Calculated properties

| Formula | Space group | Theory | Result |
|---|---|---|---|
| tetragonal Rb₂AgBiCl₆ | I4/m | r2SCAN+rVV10 | rubidium 4p occupation number per atom 6.0; occupied Rb 4p band center relative to the valence band maximum -10.21 eV; silver 4d occupation number per atom 9.9; occupied Ag 4d band center relative to the valence band maximum -2.27 eV; bismuth 6s occupation number per atom 2.0; occupied Bi 6s band center relative to the valence band maximum -9.88 eV |
| orthorhombic RbV₂O₄(IO₃)₃ | Ima2 | DFT (r2SCAN) | rubidium 4p occupation number per atom 6.0; occupied Rb 4p band center relative to the valence band maximum -8.51 eV; vanadium 3d occupation number per atom 2.9; occupied V 3d band center relative to the valence band maximum -3.59 eV; iodine 5p occupation number per atom 2.2; occupied I 5p band center relative to the valence band maximum -5.20 eV |
| Rb2KInF6 | Fm-3m | DFT (r2SCAN) | rubidium 4p occupation number per atom 6.0; occupied Rb 4p band center relative to the valence band maximum -7.31 eV; potassium 3p occupation number per atom 6.0; occupied K 3p band center relative to the valence band maximum -8.77 eV; indium 5s occupation number per atom 0.4; occupied In 5s band center relative to the valence band maximum -3.39 eV |
| cubic BaPtSi | P2₁3 | DFT (r2SCAN) | barium 5p occupation number per atom 6.0; normalized first moment of the occupied Ba 5p projected density of states about E_F -13.57 eV; platinum 5d occupation number per atom 9.1; normalized first moment of the occupied Pt 5d projected density of states about E_F -3.60 eV; silicon 3p occupation number per atom 3.3; normalized first moment of the occupied Si 3p projected density of states about E_F -2.78 eV |
| Gd2Ni2Sn | Cmmm | DFT (r2SCAN) | tin 5s occupation number per atom 1.4; normalized first moment of the occupied Sn 5s projected density of states about E_F -7.62 eV; tin 5p occupation number per atom 2.9; normalized first moment of the occupied Sn 5p projected density of states about E_F -2.46 eV |
| monoclinic Cu₃Sn(PO₄)₄ | Pm | DFT (r2SCAN) | phosphorus 3p occupation number per atom 1.0; occupied P 3p band center relative to the valence band maximum -5.73 eV; oxygen 2p occupation number per atom 5.0; occupied O 2p band center relative to the valence band maximum -3.59 eV |
| monoclinic Ca₃In₃Al | C2/m | DFT (r2SCAN) | indium 5s occupation number per atom 1.3; normalized first moment of the occupied In 5s projected density of states about E_F -5.47 eV; indium 5p occupation number per atom 2.8; normalized first moment of the occupied In 5p projected density of states about E_F -1.82 eV; aluminum 3p occupation number per atom 2.5; normalized first moment of the occupied Al 3p projected density of states about E_F -2.64 eV |
| rhombohedral Sc₅Ti₃N₈ | R3̄m | DFT (r2SCAN) | scandium 3d occupation number per atom 1.5; normalized first moment of the occupied Sc 3d projected density of states about E_F -4.14 eV; titanium 3d occupation number per atom 2.3; normalized first moment of the occupied Ti 3d projected density of states about E_F -3.98 eV; nitrogen 2p occupation number per atom 4.2; normalized first moment of the occupied N 2p projected density of states about E_F -4.48 eV |
| La3PdAg3 | Imm2 | DFT (r2SCAN) | silver 4d occupation number per atom 9.7; normalized first moment of the occupied Ag 4d projected density of states about E_F -5.20 eV |
| orthorhombic C₁₀H₈N₂S₂ | C222₁ | r2SCAN+rVV10 | carbon 2p occupation number per atom 2.8; occupied C 2p band center relative to the valence band maximum -4.62 eV; hydrogen 1s occupation number per atom 0.7; occupied H 1s band center relative to the valence band maximum -5.63 eV; nitrogen 2p occupation number per atom 3.6; occupied N 2p band center relative to the valence band maximum -3.05 eV |
| monoclinic Pd₈SnBi₂ | C2/m | DFT (r2SCAN) | palladium 4d occupation number per atom 9.4; normalized first moment of the occupied Pd 4d projected density of states about E_F -2.74 eV; tin 5s occupation number per atom 1.3; normalized first moment of the occupied Sn 5s projected density of states about E_F -8.23 eV; tin 5p occupation number per atom 2.5; normalized first moment of the occupied Sn 5p projected density of states about E_F -4.03 eV |
| tetragonal MgHgSn₂P₄ | I4̄ | r2SCAN+rVV10 | mercury 5d occupation number per atom 9.9; occupied Hg 5d band center relative to the valence band maximum -6.81 eV; tin 5s occupation number per atom 1.2; occupied Sn 5s band center relative to the valence band maximum -8.27 eV; tin 5p occupation number per atom 2.2; phosphorus 3p occupation number per atom 4.1 |
| monoclinic KSr₂PuBr₈ | P2/m | r2SCAN+U | potassium 3p occupation number per atom 6.0; occupied K 3p band center relative to the valence band maximum -12.21 eV; plutonium 6d occupation number per atom 1.8; plutonium 5f occupation number per atom 5.2; occupied Pu 5f band center relative to the valence band maximum -0.59 eV; bromine 4p occupation number per atom 5.6 |
| monoclinic RbK₅I₆ | C2/m | r2SCAN+rVV10 | rubidium 4p occupation number per atom 6.0; occupied Rb 4p band center relative to the valence band maximum -9.33 eV; potassium 3p occupation number per atom 6.0; occupied K 3p band center relative to the valence band maximum -12.27 eV; iodine 5p occupation number per atom 5.7; occupied I 5p band center relative to the valence band maximum -0.56 eV |
| hexagonal SrRh₂Ga₃ | P6/mmm | DFT (r2SCAN) | rhodium 4d occupation number per atom 8.5; normalized first moment of the occupied Rh 4d projected density of states about E_F -2.55 eV; gallium 4s occupation number per atom 1.1; normalized first moment of the occupied Ga 4s projected density of states about E_F -6.99 eV; gallium 4p occupation number per atom 2.2; normalized first moment of the occupied Ga 4p projected density of states about E_F -3.54 eV |
| orthorhombic PrRhZn | Pnma | DFT (r2SCAN) | praseodymium 5d occupation number per atom 2.4; normalized first moment of the occupied Pr 5d projected density of states about E_F -2.37 eV; rhodium 4d occupation number per atom 8.6; normalized first moment of the occupied Rh 4d projected density of states about E_F -2.25 eV; zinc 3d occupation number per atom 10; normalized first moment of the occupied Zn 3d projected density of states about E_F -7.19 eV |
| rhombohedral Na₆CoCl₈ | R3̄m | r2SCAN+U | cobalt 3d occupation number per atom 7.2; occupied Co 3d band center relative to the valence band maximum -2.63 eV; chlorine 3p occupation number per atom 5.7; occupied Cl 3p band center relative to the valence band maximum -1.42 eV |
| Y3MoO6 | R-3 | r2SCAN+U | yttrium 4d occupation number per atom 1.2; occupied Y 4d band center relative to the valence band maximum -3.85 eV; molybdenum 4d occupation number per atom 4.1; occupied Mo 4d band center relative to the valence band maximum -2.60 eV; oxygen 2p occupation number per atom 5.0; occupied O 2p band center relative to the valence band maximum -3.36 eV |
| Hg2GaBr | P21/m | r2SCAN+rVV10 | mercury 5d occupation number per atom 10; normalized first moment of the occupied Hg 5d projected density of states about E_F -7.14 eV; gallium 4s occupation number per atom 1.9; normalized first moment of the occupied Ga 4s projected density of states about E_F -4.76 eV; gallium 4p occupation number per atom 1.3; bromine 4p occupation number per atom 5.3 |
| orthorhombic La₆Ir₃O | Cmc2₁ | DFT (r2SCAN) | oxygen 2p occupation number per atom 4.7; normalized first moment of the occupied O 2p projected density of states about E_F -5.01 eV |
| triclinic C₂₄H₁₆Cl₄Hg₂N₆ | P1̄ | r2SCAN+rVV10 | mercury 5d occupation number per atom 9.9; occupied Hg 5d band center relative to the valence band maximum -5.05 eV; carbon 2p occupation number per atom 2.7; occupied C 2p band center relative to the valence band maximum -4.92 eV; nitrogen 2p occupation number per atom 3.5; occupied N 2p band center relative to the valence band maximum -3.84 eV |
| orthorhombic (NH₄)₂VOF₄ | Pna2₁ | r2SCAN+U+rVV10 | oxygen 2p occupation number per atom 4.7; occupied O 2p band center relative to the valence band maximum -3.25 eV; fluorine 2p occupation number per atom 5.7; occupied F 2p band center relative to the valence band maximum -4.27 eV |
| orthorhombic ScTaPd₂Sn₂ | Pmn2₁ | DFT (r2SCAN) | scandium 3d occupation number per atom 1.8; occupied Sc 3d band center relative to the valence band maximum -1.90 eV; tantalum 5d occupation number per atom 3.8; occupied Ta 5d band center relative to the valence band maximum -2.40 eV; palladium 4d occupation number per atom 9.2; occupied Pd 4d band center relative to the valence band maximum -4.17 eV |
| monoclinic KTiVF₆ | C2/c | r2SCAN+U | fluorine 2p occupation number per atom 5.6; occupied F 2p band center relative to the valence band maximum -6.23 eV |
| trigonal KTlReCl₆ | P3̄1c | r2SCAN+rVV10 | potassium 3p occupation number per atom 6.0; occupied K 3p band center relative to the valence band maximum -12.49 eV; thallium 6s occupation number per atom 2.0; occupied Tl 6s band center relative to the valence band maximum -3.66 eV; thallium 6p occupation number per atom 0.7; rhenium 5d occupation number per atom 4.9 |
| Ca2Cu4GeSb3 | P-4m2 | DFT (r2SCAN) | antimony 5s occupation number per atom 1.7; normalized first moment of the occupied Sb 5s projected density of states about E_F -9.86 eV; antimony 5p occupation number per atom 4.2; normalized first moment of the occupied Sb 5p projected density of states about E_F -3.29 eV |
| C15H15CuN2O6P | P-1 | r2SCAN+rVV10 | nitrogen 2p occupation number per atom 3.6; occupied N 2p band center relative to the valence band maximum -5.32 eV; hydrogen 1s occupation number per atom 0.6; occupied H 1s band center relative to the valence band maximum -6.10 eV; copper 3d occupation number per atom 9.2; occupied Cu 3d band center relative to the valence band maximum -1.90 eV |
| tetragonal SrAgZnSn₂ | I4̄m2 | DFT (r2SCAN) | silver 4d occupation number per atom 9.8; normalized first moment of the occupied Ag 4d projected density of states about E_F -5.27 eV; zinc 3d occupation number per atom 10; normalized first moment of the occupied Zn 3d projected density of states about E_F -7.70 eV; tin 5s occupation number per atom 1.6; normalized first moment of the occupied Sn 5s projected density of states about E_F -7.71 eV |
| tetragonal SrCoRhGe₂ | I4̄m2 | DFT (r2SCAN) | cobalt 3d occupation number per atom 8.0; normalized first moment of the occupied Co 3d projected density of states about E_F -1.75 eV; rhodium 4d occupation number per atom 8.4; normalized first moment of the occupied Rh 4d projected density of states about E_F -3.11 eV; germanium 4s occupation number per atom 1.5; normalized first moment of the occupied Ge 4s projected density of states about E_F -9.07 eV |
| triclinic C₁₄H₂₂I₂N₂O₄PtS₂ | P1̄ | r2SCAN+rVV10 | nitrogen 2p occupation number per atom 3.5; occupied N 2p band center relative to the valence band maximum -6.20 eV; hydrogen 1s occupation number per atom 0.6; occupied H 1s band center relative to the valence band maximum -6.27 eV; platinum 5d occupation number per atom 8.7; occupied Pt 5d band center relative to the valence band maximum -1.83 eV |
| monoclinic LaBiO₃ | C2/c | DFT (r2SCAN) | bismuth 6p occupation number per atom 1.5; occupied Bi 6p band center relative to the valence band maximum -2.55 eV; oxygen 2p occupation number per atom 4.9; occupied O 2p band center relative to the valence band maximum -1.42 eV |
| monoclinic PdSnTe₃ | C2/m | r2SCAN+rVV10 | palladium 4d occupation number per atom 9.3; occupied Pd 4d band center relative to the valence band maximum -2.80 eV; tin 5s occupation number per atom 1.4; occupied Sn 5s band center relative to the valence band maximum -8.15 eV; tin 5p occupation number per atom 2.3; tellurium 5s occupation number per atom 1.8 |